Simulation summary

We ran r2SCAN on GaLu3O6 (R3) and found that its ρ_calc is 9.107 g/cm3, its mean nearest-neighbour distance is 2.076 Å, its unit-cell parameter a is 5.494 Å, its length of lattice vector c is 14.45 Å and its average Lu-site bond length (6 nearest neighbors) is 2.240 Å. When ordered Hf0.5Zr0.5N (No. 123) is calculated with PBE, the ρ_calc is 10.39 g/cm3, the mean nearest-neighbour distance is 2.281 Å, the unit-cell parameter a is 3.229 Å, the length of lattice vector c is 4.563 Å and the average Zr-site bond length (6 nearest neighbors) is 2.283 Å. We ran PBEsol on Co2InCu (No. 8) and found that its ρ_calc is 9.438 g/cm3, its mean nearest-neighbour distance is 2.482 Å, its unit-cell parameter a is 8.611 Å, its b is 2.792 Å, its length of lattice vector c is 4.467 Å and its interaxial angle β in the conventional cell is 103.9 °. We ran r2SCAN on Pb3Sn2ZnS6 (No. 99) and found that its ρ_calc is 6.182 g/cm3, its mean nearest-neighbour distance is 2.637 Å, its unit-cell parameter a is 4.137 Å, its length of lattice vector c is 17.53 Å and its mean radius of the first coordination shell around the sulfur site is 2.881 Å. When CaNa2ZrS4 (No. 7) is calculated with PBEsol, the ρ_calc is 3.040 g/cm3, the mean nearest-neighbour distance is 2.598 Å, the unit-cell parameter a is 6.949 Å, the b is 7.658 Å, the length of lattice vector c is 6.569 Å and the interaxial angle β in the conventional cell is 107.3 °. We ran PBEsol on LaIr3Si2 (No. 191) and found that its ρ_calc is 12.88 g/cm3, its mean nearest-neighbour distance is 2.576 Å, its unit-cell parameter a is 5.593 Å, its length of lattice vector c is 3.674 Å and its average Ir-site bond length (4 nearest neighbors) is 2.446 Å. We ran PBEsol on AuAg2Sn (P-6m2) and found that its ρ_calc is 10.46 g/cm3, its mean nearest-neighbour distance is 2.775 Å, its unit-cell parameter a is 4.183 Å, its length of lattice vector c is 5.568 Å and its average Ag-site bond length (8 nearest neighbors) is 2.786 Å. We ran PBE on Hf2GeSiO8 (No. 47) and found that its ρ_calc is 7.371 g/cm3, its mean nearest-neighbour distance is 1.948 Å, its unit-cell parameter a is 3.034 Å, its b is 6.574 Å, its length of lattice vector c is 6.615 Å and its average Hf-site bond length (6 nearest neighbors) is 2.041 Å.